Calculated properties

At the r²SCAN level, VO2 (space group Pbcn) shows a density of 4.74 g/cm³, an energy above competing phases of -8 meV/atom, a cohesive energy of 6.08 eV/atom and a states at Fermi level of 0.15 per eV per atom. As measured, VO2 (monoclinic, P21/c) has a cohesive energy of 5.9241 eV per atom (0 K). As measured, VO2 (P21/c) has a density of 4.65 g/cm³ (specific gravity).
According to r²SCAN, CsSn<sub>6</sub> (space group Fm-3, no. 202) has a density of 4.06 g/cm³ and a cohesive energy of 2.85 eV/atom.